An O atom (bonded to 1 Ga and 2 Zn; 3.99 Å from the defect) at interstitial H (charge +1; as a hydroxyl; nearest metals Ga at 2.4 Å, Zn at 2.7 Å, Zn at 2.9 Å, Zn at 2.9 Å and Ga at 3.1 Å) in amorphous InGaZnO4 of low density (5.24 g/cm³) was studied in r²SCAN (remark: not checked against measurements; a learned potential made the glass; without the cell's charged background, about 0.2 eV higher per unit of positive charge; with the core hole its sign may differ), where its initial-state ΔBE(O 1s) vs. the O mean in the defect-free film equals -0.28 eV and its initial-state O 1s core-level shift (CLS) from the same atom's binding energy in the pristine structure equals 0.21 eV.